Simulation summary

SevenNet-l3i5 (machine-learned potential) gives Al2AsSb (P-4m2) (+3% biaxial strain in the (001) plane, other dimensions held) an energy relative to the unstrained cell of 17.56 meV/atom and a mean in-plane stress, positive in tension of 3.226 GPa.
PET-OMat-S (machine-learned potential) predicts that In₃GaAl₂Sb₆ (#156) (biaxial ε∥ = -0.5%, (112̄0) plane) has an energy relative to the unstrained cell of 0.435 meV/atom and a mean in-plane stress, positive in tension of -0.418 GPa.